1. melt-quenched amorphous La–Si–O (18.2 at.% La, 18.2 at.% Si and 63.6 at.% O), Pt_Si center, mean across sites: HSE06 (remark: this method failed its lab check; a learned potential made the glass) effective on-site correlation energy U at charge 0 0.72 eV, effective on-site correlation energy U at charge -1 0.52 eV, effective on-site correlation energy U at charge -2 1.70 eV, effective on-site correlation energy U at charge -3 -0.62 eV
2. amorphous Al2O3, interstitial Ti, mean over sites: HSE06 (remark: this method failed its lab check; a learned potential made the glass) effective on-site correlation energy U at charge +2 1.13 eV, effective on-site correlation energy U at charge +1 0.46 eV
3. melt-quenched amorphous Si–N–O (40 at.% Si, 40 at.% N and 20 at.% O), Au_i center, mean across sites: HSE06 (remark: this method failed its lab check in oxides; a learned potential made the glass; only 2 of 6 sites gave a value) effective on-site correlation energy U at charge +1 3.02 eV
4. amorphous HfAl2O5, Ti on Hf's site, mean over sites: HSE06 (remark: this method failed its lab check; a learned potential made the glass) effective on-site correlation energy U at charge -1 1.61 eV
5. melt-quenched amorphous Al–N (50 at.% Al and 50 at.% N), Nb_Al center, mean across sites: HSE06 (remark: this method failed its lab check in oxides; a learned potential made the glass) effective on-site correlation energy U at charge +1 0.89 eV, effective on-site correlation energy U at charge 0 0.86 eV
6. melt-quenched amorphous Hf–O (33.3 at.% Hf and 66.7 at.% O), Bi_Hf center, mean across sites: HSE06 (remark: this method failed its lab check; a learned potential made the glass) effective on-site correlation energy U at charge 0 -0.36 eV, effective on-site correlation energy U at charge -1 3.39 eV
7. melt-quenched amorphous Ta–O (28.6 at.% Ta and 71.4 at.% O), W_Ta center, mean across sites: HSE06 (remark: this method failed its lab check; a learned potential made the glass) effective on-site correlation energy U at charge 0 0.54 eV, effective on-site correlation energy U at charge -1 0.50 eV
8. melt-quenched amorphous Sr–Ti–O (20 at.% Sr, 20 at.% Ti and 60 at.% O), C_i center, mean across sites: HSE06 (remark: this method failed its lab check; a learned potential made the glass; only 2 of 6 sites gave a value) effective on-site correlation energy U at charge -2 0.88 eV, effective on-site correlation energy U at charge -3 -1.23 eV
9. melt-quenched amorphous Al–Mg–O (28.6 at.% Al, 14.3 at.% Mg and 57.1 at.% O), Os_Mg center, mean across sites: HSE06 (remark: this method failed its lab check; a learned potential made the glass) effective on-site correlation energy U at charge +2 1.14 eV, effective on-site correlation energy U at charge +1 1.20 eV, effective on-site correlation energy U at charge 0 1.07 eV
10. melt-quenched amorphous N-Si (42.9 at.% Si, balance N), electrons trapped by the film itself, mean across sites: HSE06 (remark: this method failed its lab check in oxides; a learned potential made the glass) effective on-site correlation energy U at charge -1 -0.03 eV
11. melt-quenched amorphous La–Hf–O (18.2 at.% La, 18.2 at.% Hf and 63.6 at.% O), Ta_Hf center, mean across sites: HSE06 (remark: this method failed its lab check; a learned potential made the glass) effective on-site correlation energy U at charge 0 0.10 eV
12. melt-quenched amorphous Zr–Al–O (18.2 at.% Zr, 18.2 at.% Al and 63.6 at.% O), Mn_Zr center, mean across sites: HSE06 (remark: this method failed its lab check; a learned potential made the glass) effective on-site correlation energy U at charge -1 1.47 eV
13. melt-quenched amorphous Zr–Si–O (16.7 at.% Zr, 16.7 at.% Si and 66.7 at.% O), substitutional vanadium on the Zr site, mean across sites: HSE06 (remark: this method failed its lab check; a learned potential made the glass) effective on-site correlation energy U at charge 0 1.27 eV, effective on-site correlation energy U at charge -1 1.83 eV
14. melt-quenched amorphous In–O (40 at.% In and 60 at.% O), Ni_In center, mean across sites: HSE06 (remark: this method failed its lab check; a learned potential made the glass) effective on-site correlation energy U at charge 0 0.44 eV
15. amorphous HfSiO4, P on Hf's site, mean over sites: HSE06 (remark: this method failed its lab check; a learned potential made the glass) effective on-site correlation energy U at charge 0 -2.13 eV
16. melt-quenched amorphous In–Ga–Zn–O (14.3 at.% In, 14.3 at.% Ga, 14.3 at.% Zn and 57.1 at.% O), V_In center, mean across sites: HSE06 (remark: this method failed its lab check; a learned potential made the glass) effective on-site correlation energy U at charge -2 -0.82 eV